DFT results

[r²SCAN molecular dynamics] amorphous HfO2 with 6.7 OH per nm², then modified (added HCl: 0.8 per nm²), recoil ejection of Cl from the surface, kick along the outward normal to the Cl atom, which has 1 Cl-Hf bond to the surface and lies 1.27 Å below the highest atom, 1.19 nm² cell at 0 K, one trajectory after a recoil of 6.928 eV (remark: a learned potential made the glass): height gained by the chlorine atom after 67.2 fs = 3.51 Å
[r²SCAN molecular dynamics] GaN(0001), with three Cl for every four top Ga atoms, recoil ejection of Cl from the surface, kick along the outward normal to the Cl atom, which has 2 Cl-Ga bonds to the surface and lies 0.24 Å below the highest atom, 1.05 nm² cell at 0 K, one trajectory after a recoil of 4.682 eV (remark: the fragment may still share charge with the slab where its flight was stopped): height gained by the chlorine atom after 10.36 fs = 0.51 Å, height gained by the chlorine atom after 22.76 fs = 1.04 Å, height gained by the chlorine atom after 37.51 fs = 1.57 Å, height gained by the chlorine atom after 54.27 fs = 2.08 Å, height gained by the chlorine atom after 71.11 fs = 2.51 Å, height gained by the chlorine atom after 93.56 fs = 3.03 Å
[r²SCAN molecular dynamics] initially bare cubic TaN(100), then modified (N replaced by 3 Cl: 5.2 per nm²), recoil ejection of Cl from the surface, outward normal impulse on an outermost chlorine atom bound to the surface via 4 tantalum neighbors, recoil energy 5.059 eV, one trajectory in a 0.77 nm² simulation cell at 0 K (remark: the fragment may still share charge with the slab where its flight was stopped): height gained by the chlorine atom after 10 fs = 0.51 Å, height gained by the chlorine atom after 21.41 fs = 1.05 Å, height gained by the chlorine atom after 34.43 fs = 1.58 Å, height gained by the chlorine atom after 46.85 fs = 2.03 Å, height gained by the chlorine atom after 63.48 fs = 2.55 Å, height gained by the chlorine atom after 80.32 fs = 3.02 Å
[r²SCAN molecular dynamics] Cl-modified Ge(100) (4.7 Cl atoms/nm² added to the clean p(2×2) buckled-dimer surface), recoil ejection of Cl from the surface, single trajectory, topmost Cl bonded to 1 surface Ge atom and given 4.054 eV of kinetic energy along the outward normal, 1.28 nm² supercell, T = 0 K: height gained by the chlorine atom after 13.15 fs = 0.58 Å, height gained by the chlorine atom after 25.11 fs = 1.02 Å, height gained by the chlorine atom after 43.21 fs = 1.55 Å, height gained by the chlorine atom after 67.1 fs = 2.06 Å, height gained by the chlorine atom after 93.89 fs = 2.51 Å